Computed values

When AcIr2Ge2 [I4/mmm] is calculated with DFT (r2SCAN), the crystal density is 12.72 g/cm^3, the ΔE vs. competing phases is 10 meV/atom, the cohesive energy per atom is 5.90 eV per atom and the DOS at EF is 0.31 per eV per atom. We ran r2SCAN+rVV10 on Ni4PtO6 [P2/m] and found that its net magnetic moment μ is 0.00 μB/atom.